Crystal; Space group; Case; Method; Remark; Result
gaseous InCl(AsH3); -; name: (arsine)chloroindium; ωB97M-V//ωB97X-D3(BJ); -; "In-centred 5p character of the orbital holding the additional electron in the structurally relaxed anion 91 %; r_rms of the extra electron's orbital in the relaxed anion 2.7 Å"
titanium monosilicide; Pnma, orthorhombic; N hopping between interstitial positions, N surrounded by 1 Si and 3 Ti at the rate-determining saddle point for three-dimensional diffusion; r2SCAN; -; "ħω of N (softer of two modes perpendicular to the path, fixed host) 35 meV; vibrational quantum of N for the higher of two modes orthogonal to the reaction coordinate (rigid host) 100 meV"
A-type lanthana; -; vacancy on the O sublattice, O sublattice position coordinated by 4 La atoms, mean separation 2.39 Å, total spin magnetization 0 μB (charge state +2), 1 μB (charge state +1), metastable state of the +1 defect; HISS; "the host also self-traps holes; such values missed their lab check"; "vertical transition energy for radiative hole capture, initial charge state +1 3.18 eV; vertical valence-band-to-defect transition energy, initial charge +2 5.51 eV"
gas-phase reaction HfCpCl3 + cyclo[OSiH2OSiH2OSiH2] → Hf(OSiH2OSiH2OSiH2Cl)CpCl2; -; "second reactant: a molecular model of a siloxane ring of three Si; surface modeled: silica"; r²SCAN-D4//ωB97X-D3(BJ); not checked against measurements; enthalpy of activation at 298 K (singlet pathway, from separated reactants) 54.8 kJ/mol
gas-phase reaction TaI5 → TaI4 + I; -; -; a collision-limit estimate on r²SCAN-D4//PBE0-D3(BJ) with Lindemann falloff; not checked against measurements; upper bound on the rate constant as log10(k/s⁻¹), 300 °C, 100 Pa N2 -0.6
zirconium monosilicide; Cmcm, orthorhombic; vacancy on the Si sublattice; r²SCAN + dilute-defect thermodynamics; this method missed its lab check on diffusion in compounds; "Arrhenius formation energy at 300 °C at exact stoichiometry 2.27 eV; E_f^eff (300 °C, 0.2 at.% excess Si) 3.92 eV; E_f^eff (300 °C, 0.2 at.% excess Zr) 0.00 eV"
In2O3 in the amorphous phase; -; O atom (bonded to 4 In at 2.14 to 2.23 Å), quenched sample no. 4, free of defects; HSE06 on r²SCAN geometries; "such values missed their lab check; a learned potential made the glass"; ¹⁷O C_Q -1.73 MHz
aqueous conversion of [Cr(C2H4O7P2)(H2O)4]⁻ (octahedral, quartet, ligand bound by 2 phosphoryl O, protonated at alcohol O) to [Cr(C2H5O7P2)(OH)(H2O)3]⁻ (octahedral, quartet, ligand bound by 2 phosphoryl O, protonated at alcohol O and phosphoryl O); -; "balanced by liquid water; ligand, in any protonation state: 1-hydroxyethane-1,1-diphosphonate"; LC-ωPBE-D3(BJ)/SMD//B3LYP-D4 with no outer waters; not checked against measurements; ΔG° at 25 °C -6.3 kJ/mol
Pca2₁ HfO2 with Sc on 3.12% and Ta on 3.12% of the cation sites; -; fully relaxed, one Hf30ScTaO64 SQS, uniform shift-across (SA) switching path through Pbcm, O passing through the cation planes; r²SCAN+rVV10; -; "mean anion–cation relative displacement 0.688 Å; effective charge of an anion over its travel -2.04 e"
substitutional Ru on the Mo site in freestanding 2H-MoS2 monolayer; -; -; r²SCAN+rVV10; such values missed their lab check; "ε(2+/1+) − Ev -0.17 eV; Ec − ε(2+/1+) 1.94 eV; (+2/+1) charge transition level relative to the vacuum level -6.33 eV; ε(1+/0) − Ev 0.74 eV; Ec − ε(1+/0) 1.03 eV; (+1/0) charge transition level relative to the vacuum level -5.42 eV"
gaseous ReMe; -; name: methylrhenium; ωB97M-V//ωB97X-D3(BJ); -; "energy change of the cation on relaxation from the neutral geometry 0.00 eV; ΔE_relax (anion, neutral geometry → anion geometry) -0.11 eV"
MoO2Cl* dissociation to MoOCl* + O* at the (110) surface of molybdenum; -; -; RPBE//rev-vdW-DF2; this method puts whole depositions too far uphill; reaction energy at infinite separation of the adsorbed species -0.70 eV
the 180° domain wall on (010) in polar orthorhombic (Pca21) Hf0.5Zr0.5O2; -; with the tetragonal pattern kept and the polar layers shifted by half a cell, cations ordered in planes that alternate along c, at -1% biaxial strain across the polar axis; r²SCAN+rVV10; not checked against measurements; "domain wall energy 362.1 mJ/m²; coherent domain-wall motion barrier per step, with O kept in its cation tetrahedron 90.1 mJ/m²; E_crit for rigid DW motion (0 K, O remaining in its cation tetrahedron) 4.4 MV/cm; difference in polarization between the two sides of the wall, O staying in its cation tetrahedron 114.2 μC/cm²; excess thickness due to the domain wall 8 pm"
indium antimonide; F-43m, cubic; three-layer twin on (111), upper and lower faces combined; HSE06 on r²SCAN geometries; the cell has little or no gap; potential energy offset for electrons across the fault, cation-face side minus anion-face side 0.002 eV
amorphous In-Ga-O with In:Ga = 3:1; -; In atom (bonded to 5 O at 2.08 to 2.24 Å), quenched sample no. 1, free of defects; LAK on r²SCAN geometries; "such values missed their lab check, which had only other elements; a learned potential made the glass"; nuclear quadrupole interaction constant C_Q(¹¹⁵In) -227 MHz
reaction Ir(CH2CHCHCH2)(Cp)* + O* → Ir(cyclo[CCHCHCHCH])(CH2CHCHCH2)* + OH* on Ir(111); -; -; optB88-vdW//rev-vdW-DF2; this method puts whole depositions too far uphill; reaction energy at infinite separation of the adsorbed species -2.65 eV
amorphous In-Ga oxide (In:Ga = 1:5); -; "O atom (neighbours Ga at 1.80 Å (which has 4 O), Ga at 1.80 Å (4 O); 2.68 Å from the defect) at an O vacancy holding one H (charge -1; as H on metal; the missing O was bonded to 3 Ga; nearest metals Ga at 1.6 Å, In at 1.8 Å, Ga at 2.1 Å, Ga at 3.1 Å and Ga at 3.4 Å)"; HSE06 ΔSCF on r²SCAN geometries; "not checked against measurements; a learned potential made the glass; metals trap two of the electrons, and in HSE06 such forms are almost never as stable as charge +1; without the cell's charged background, about 0.2 eV higher per unit of positive charge"; O 1s core-level binding energy shift relative to the O average in the defect-free film -0.92 eV
diniobium carbide; P-3m1, trigonal; at the r2SCAN equilibrium geometry; r²SCAN + Boltzmann transport with a constant mean free path; "this method missed its lab check; the lattice has imaginary phonons at 295 K in one or more functionals"; "295 K ordinary Hall coeff. (low field, B along a, − for electrons, + for holes) -18.7 ×10⁻¹⁰ m³/C; ordinary weak-field Hall coefficient at 295 K with the field along the c axis (negative for electron-like carriers) -16.0 ×10⁻¹⁰ m³/C; ordinary Hall effect (OHE) coefficient averaged over orientations at 295 K (weak field, negative for electrons) -17.8 ×10⁻¹⁰ m³/C"
amorphous In-Zn-O with In:Zn = 1:5; -; "O atom (bonded to 1 In and 3 Zn; 3.55 Å from the defect) at interstitial H (charge +1; as a hydroxyl; nearest metals Zn at 2.4 Å, Zn at 2.4 Å, Zn at 2.6 Å, Zn at 2.7 Å and Zn at 2.7 Å)"; HSE06 on r²SCAN geometries; "such values missed their lab check; a learned potential made the glass"; ¹⁷O C_Q 1.78 MHz
the gas-phase dissociative ionization e⁻ + SiH3(NHtBu) → SiH3 + NHtBu⁺ (rearranged) + 2 e⁻; -; -; ωB97M-V//ωB97X-D3(BJ); not checked against measurements; thermochemical threshold Eth(0 K) 9.06 eV
H-terminated AlN(0001)-(2×2) with N adatoms; -; "reaction Al(CH3)3(g) + H* → Al(CH3)2* + CH4(g) (exchange with a surface group; the molecule's C atom bonds to the surface group's H atom, and the rest of the molecule stays on the surface) at a surface N adatom, surface cell area 1.00 nm²"; ωB97M-V//r²SCAN+rVV10; not checked against measurements; "reaction barrier starting from an intermediate, E_act 1.67 eV; ΔETS with reactants at infinite separation as reference -0.36 eV; Ea,rev (from an intermediate) 2.30 eV"
InP(110) surface carrying 12.2 adsorbed hydrogen atoms per nm², with no adsorbates beforehand; -; removal of one surface atom as InH3(g), surface unit cell of 1.47 nm²; HSE06//r²SCAN+rVV10; "not checked against measurements; a rebuilt layer, which a real surface needn't reach; an upper bound"; energy cost of removal at the easiest site found, with any ligands abstracted from the surface 2.85 eV
amorphous HfO2 with 6.7 OH per nm²; -; "reaction [C4H12NSi]* + Ru(tmm)(CO)3 → [C4H12NSi]Ru(tmm)(CO)2* + CO (Ru(tmm)(CO)3 = tricarbonyl(trimethylenemethane)ruthenium) at a full inhibitor layer of bis(dimethylamino)dimethylsilane (bound by SiMe2(NMe2)2 + H* → SiC4H12N* + C2H7N; 1.7 per nm²), 1.19 nm² cell"; rev-vdW-DF2//r²SCAN+rVV10; "not checked against measurements; an unconfirmed saddle; one patch of a glass that a learned potential made"; "ΔE‡ relative to the separated reactants 1.68 eV; ETS − EIS, with the adsorbed state as initial state (IS) 2.07 eV"
α-quartz SiO2(0001) (9.7 geminal silanols per nm²) with adsorbed TiF4; -; coverage 0.70 × 10¹⁴ cm⁻², molecular state; rev-vdW-DF2//r²SCAN+rVV10; the same calculation in r2SCAN+rVV10 missed its lab check; E_ads (negative for stable adsorption) -0.55 eV
gaseous RuH2(CO)3; -; name: tricarbonyldihydridoruthenium; ωB97M-V without VV10//ωB97X-D3(BJ); -; μ_tot 1.45 D
wurtzite-type AlN with boron substituted on 16.7% of the cation sites; -; (0001) film, +1% biaxial strain, Al40B8N48 SQS cell, homogeneous polarization switching via the h-BN-like structure; r²SCAN+rVV10; -; "VTS per cation 18.83 Å^3; c/a ratio in the transition-state geometry 1.535; theoretical VBM–CBM gap (at the transition state) 3.66 eV"
adsorbate-free W (110) facet; -; "C atom (in CH3; bonded to 3 H, and to 3 W of the surface; one of 2 alike) of reacted GaMe3 (split into CH3Ga (on W) and 2 × CH3 (on W)), coverage = 0.88/nm2"; PBEsol ΔSCF on r²SCAN+rVV10 geometries; "its lab check passed, but had no case like this; other products may be lower"; binding energy of the C 1s photoemission line (zero at the Fermi level, calibrated using one measured line) 284.49 eV
Dy-doped rocksalt GaN with 16.7% of the cation sites substituted; -; fully relaxed, single Ga40Dy8N48 SQS; HSE06 on r²SCAN+rVV10 geometries; "not checked against measurements; 4f levels left out"; "VBO vs. wurtzite phase, anion-site alignment 0.60 eV; CBM offset from the wurtzite phase with alignment at the anions -0.15 eV"
amorphous SiO_x (x = 1.5) in a supercell of composition Si44O66; -; reaction Si-O + H2O → Si-OH + H-O of one molecule with one Si-O bond, attack at the Si of one SiO4 unit, 1.64 Å bond taken as typical, leaving O shared by 2 Si with a bridging angle of 124°; r²SCAN on r²SCAN+rVV10 geometries; "not checked against measurements; the glass is a bond-switching model"; energy of the unreacted molecule adjacent to the bond vs. the isolated molecule and guest-free glass -0.46 eV
P + Hg system (two neutral atoms in free space); -; b = 0 trajectory on the lowest electronic state found, as a function of relative translational energy; scalar-relativistic r²SCAN; not checked against measurements; "distance of closest approach at 1 eV 2.048 Å; distance of closest approach at 3 eV 1.843 Å; distance of closest approach at 10 eV 1.595 Å; distance of closest approach at 30 eV 1.346 Å; distance of closest approach at 100 eV 1.070 Å; distance of closest approach at 300 eV 0.836 Å"
the second transition state in the aqueous cleavage of the Si-O bond of SiF3-OGe(OH)3 (a cluster model of SiGe's oxide) by acid hydrolysis with H3O⁺; -; "3 further explicit waters, etchant at 1 mol/L, associative path; at this point: H transfer"; B3LYP-D4/C-PCM; -; "length of the Si–O bond to the leaving group 1.644 Å; unsigned wavenumber of the imaginary mode 398 cm^-1"
β-silicon nitride; -; B interstitial defect; r2SCAN; "the spin is unsure; a lower state may be missing"; "no. of unpaired e⁻ (charge +3) 0.0; no. of unpaired e⁻ (charge +2) 1; no. of unpaired e⁻ (charge -3) 0.0; local magnetic moment on the B atom in charge state +2, within its PAW sphere 0.35 Bohr magnetons"